| Crystal | Space group | System | Method | Effective mass of electrons [m_0] |
|---|---|---|---|---|
| SrO2 | #205 | - | HSE06 | 1.63 |
| Cd6S2SeTe3 | #8 | +1% biaxial strain in the (001) plane | PBEsol | 0.05 |